DFT results

When a (100) film of IrNi3B2 (thickness ≈ 11 Å, indexed as {111} in the underlying cubic cell) is calculated with EV93, the vacuum work function is 4.5 eV.
When the Ga_{Si} defect (site 5 of 6) in Ti3VSi8 (C2) (substituted fraction x = 1/24) is calculated with r2SCAN+SOC, the electronic DOS in a window of about ±0.4 eV centered on the Fermi energy is 0.318 states/eV per atom.
When V substituting for Ge in GeO2 (I4/m) (12.5% V) is calculated with DFT (PBEsol), the total magnetic moment per cell is 1 μB and the highest spin moment of any atom is 0.792 μB.
When the (100) face of ordered CdS0.2Se0.8 (I-4) (film thickness 19.1 Å) is calculated with DFT (r2SCAN), the electron affinity is 5.0 eV.
We ran r2SCAN+rVV10 on the (100) face of NaNiO2 (Pmmn) (film thickness 8.4 Å) and found that its E_surf is 2.1 J/m2.
We ran optB88-vdW on the (100) face of PdZrAs2 (P4/nmm) (film thickness 7.7 Å) and found that its vacuum work function is 4.8 eV.
When a neutral Si vacancy in BaSrSi (F-43m) (24-atom cell, from the pure elements) is calculated with DFT (r2SCAN), the formation enthalpy is 1.7 eV.
When NaMg2AlSe2S2 (Fmm2) is calculated with DFT (PBEsol), the bulk modulus K is 41 GPa.
When Rb3RhF6 (P-1) is calculated with hybrid DFT (HSE06), the lattice constant a is 6.274 Å, the b is 6.394 Å and the lattice parameter c is 6.434 Å.
We ran DFT (r2SCAN) on the Nb_{Ti} defect (site 3 of 3) in TiWCN (P3) (substituted fraction x = 1/9) and found that its lattice constant a is 5.145 Å, its lattice parameter c is 5.694 Å, its average distance from the dopant site to its 6 nearest neighbors is 2.161 Å and its relative change in mean atomic volume is 0.645 %.
We ran DFT (r2SCAN) on a neutral Ag-on-Au antisite (9-fold site) in Au8Ag3Ga2 (Cmmm) (26-atom cell) and found that its electronic DOS in a window of about ±0.4 eV centered on the Fermi energy is 0.295 states/eV per atom.
When Hg4SSe2Te (Pmm2) is calculated with DFT (LDA), the calculated energy gap between occupied and unoccupied states is 0.000 eV.
When SrZn2Al5 (Immm) is calculated with DFT (r2SCAN), the heat of formation is -0.2 eV/atom.
When the (100) face of MoCoNi2Si5 (Imm2) (film thickness 3.8 Å) is calculated with hybrid DFT (HSE06), the calculated electronic band gap is 0.0 eV.
When the (10-10) face of Mg2Si (P-62m) (film thickness 18.2 Å) is calculated with DFT (LDA), the vacuum work function is 3.9 eV.
We ran DFT (PBEsol) on MnSn4Te4Se (I4) (remark: doubtful: the gap is so narrow that the bands may be crossed or inverted) and found that its calculated electronic band gap is 0.0 eV.